First-principles data

Q: What does r2SCAN+rVV10 give for Cd4Mn5Te9 [I-4m2]?
A: The bulk modulus K is 42 GPa.